Crystal	Case	Method	Remark	Calculated band-gap energy at -2 V/nm [eV]	Calculated band-gap energy at -1 V/nm [eV]	Calculated band-gap energy at -0.4 V/nm [eV]	Calculated band-gap energy at 0 V/nm [eV]	Calculated band-gap energy at 0.4 V/nm [eV]	Calculated band-gap energy at 1 V/nm [eV]
4-layer stack of H-MoTe2 in AbA BcB CaC AbA stacking	planes listed from the bottom, A/B/C for anions, vertical displacement field given as D/ε0, positive values point upward, atomic coordinates frozen	rev-vdW-DF2	not checked against measurements	0.794	0.852	0.841	0.815	0.778	0.689